First-principles data

Calculations on MoMn (Pm3̄m) with GGA-PBE yield a largest atom-resolved magnetic moment of 1.10 μB, a magnetization of 0.00 T, an absolute value of the spin polarization at E_F of 0.0 % and a FM stabilisation energy against the most favourable competing order of -27 meV per magnetic atom.